Simulation summary

O interstitial in amorphous In-Ga-O (In:Ga = 3:1), at a site where it rests at charge 0 as a peroxide ion, with O bonded to In at 2.11 Å, In at 2.13 Å, and O bonded to In at 2.12 Å, Ga at 2.14 Å, Fermi level at the conduction band minimum, against ½O2 | HSE06 hybrid DFT (remark: a learned potential made the glass; not checked against measurements, and a related check on crystals missed; one site in one model) | E_form, charge state -2 -0.17 eV
180° domain wall on the (100) plane of Pca2_1 ZrO2, with the tetragonal pattern kept and the polar layers shifted by half a cell, strained across the polar axis by 0% along a and -3% along b | LDA on r²SCAN+rVV10 geometries (remark: not checked against measurements) | DW energy 536.6 mJ/m²
reaction of the HF2⁻ anion with GeH2(SiH3)–SiH3 (model compound for SiGe) that cleaves the Ge–Si linkage in water, 3 further explicit waters, etchant at 1 mol/L, direct path with no adduct | PBE0-D3(BJ)/SMD//B3LYP-D4 (remark: this method missed its lab check) | free energy of the pre-reaction complex with respect to the isolated reactants at 25 °C 29.3 kJ/mol | transition-state free energy relative to infinitely separated reactants at 25 °C (Ge–F bond forms as Ge–Si bond breaks, with H transfer) 165.5 kJ/mol | relative Gibbs energy of the post-reaction complex (25 °C, separated reactants as zero) 50.9 kJ/mol
AlHCl(ads) → AlCl(ads) + H(ads) on the W(110) surface | optB88-vdW//rev-vdW-DF2 (remark: the same calculation in rev-vdW-DF2 missed its lab check; no saddle, as the path falls straight to the products) | barrier along the proposed path, relative to the adsorbed reactant 0.07 eV
α-PbO2-type TiO2 supercell (8 formula units) containing 2 Nd on the Ti sublattice and 1 oxygen vacancy, lowest arrangement found, stress-free, space group P1 | HSE06 on r²SCAN+rVV10 geometries (remark: not checked against measurements; the α-PbO2-type cell is probably only metastable; the α-PbO2-type cell is partly reconstructed; the α-PbO2-type cell's phonons weren't tested; 4f levels left out) | calculated band gap Eg 4.57 eV
zinc-blende gallium(III) arsenide (F-43m, #216), Ca_Ga | HSE06 hybrid DFT (remark: a lower state may be missing; not checked against measurements) | lowest stable charge state q -1 e
amorphous InGaZnO4 of low density (5.53 g/cm³), O atom (bonded to 1 Ga and 2 Zn; 2.69 Å from the defect) at interstitial H (charge -1; as H on metal; nearest metals Zn at 1.6 Å, Zn at 1.7 Å, Zn at 2.5 Å, Zn at 2.9 Å and Zn at 3.1 Å) | r2SCAN meta-GGA (remark: such values missed their lab check; a learned potential made the glass; usually not the lowest form at this charge; includes a lasting rearrangement of the glass; the sign means little, as η is near 1) | ¹⁷O quadrupole coupling constant (C_Q) 4.64 MHz | electric-field-gradient (EFG) asymmetry η 0.98
solid C16H48O2Si8 (SMILES C[Si](C)(C)O[Si]1(C)[Si](C)(C)[Si](C)(C)[Si](C)(O[Si](C)(C)C)[Si](C)(C)[Si]1(C)C), molecular crystal, space group P21/c, 2 formula units per primitive cell | r²SCAN-D4//rev-vdW-DF2 (remark: the same calculation in rev-vdW-DF2 missed its lab check on differences between like compounds) | sublimation energy at 0 K without ZPE 116.3 kJ/mol | ΔH_sub(298 K) estimated as ΔE_static − 2RT 111.4 kJ/mol | D4 dispersion correction to the static sublimation energy 92.2 kJ/mol
CoSi film grown by thermal ALD from sequential CoH(PF3)4 and SiH3CH3 exposures, in that order, on Co/Si-terminated CoSi(100), doses: 10 Pa for 2 s then 100 Pa for 10 s, with 5 s purges | a mean-field microkinetic model on r²SCAN+rVV10//rev-vdW-DF2 (worse than guessing on published processes) (remark: this model missed its lab check; growth from the precursor alone may be false; saturation is unsure, as dense layers rebuild the surface; the slab's lower magnetic state isn't used; no growth of CoSi, with solid C favoured; that may be false, as this functional puts deposition too far uphill) | net areal density of Co atoms added per cycle at 400 °C 0.00 atoms/nm² | net areal density of Si atoms added per cycle at 400 °C 0.00 atoms/nm²
a-HfO2 (6.7 OH/nm²), reaction O-[C3H9Si]* + Hf(NMe2)4 → O-Hf(NMe2)3* + [C3H9Si]NMe2 (Hf(NMe2)4 = tetrakis(dimethylamido)hafnium) at a full inhibitor layer of methoxytrimethylsilane (bound by SiMe3(OMe) + H* → SiC3H9* + CH4O; 2.5 per nm²), 1.19 nm² cell, gas at 10 Pa | transition-state theory on r²SCAN+rVV10 (remark: not checked against measurements; an unconfirmed saddle; one patch of a glass that a learned potential made; other bonds change too; with estimated vibrations) | log10 of the net rate per site in s⁻¹ at 150 °C, ignoring competing reactions -20.1 | log10 of the net rate per site in s⁻¹ at 250 °C, ignoring competing reactions -17.8 | log10 of the net rate per site in s⁻¹ at 350 °C, ignoring competing reactions -16.2
one Cr atom on defect-free freestanding single-layer 1H-MoTe2, where it lands | r²SCAN+rVV10 | Bader charge of Cr 0.50 e | atomic moment of chromium by Hirshfeld analysis 4.79 μB | M_tot 6 μB | nearest-neighbor Cr–Te distance 2.75 Å
cleavage of hydrogen from surface-bound CH3CH(CH3)NCHCH3, with CH3CH(CH3)NCCH3 and H both staying adsorbed, on CoSi2(111) terminated by silicon | RPBE//rev-vdW-DF2 (remark: not checked against measurements) | ΔE_rxn (species adsorbed separately) -0.55 eV